Simulation summary

According to HSE06, the Na_Si defect in 4H-silicon carbide (substitutional site 2a, coordination number 4 with C ligands, mean bond length at the site 1.88 Å) has a shortest Na–C separation, defect charge -2 of 2.19 Å and an off-center displacement of Na (charge state -2) of 0.07 Å.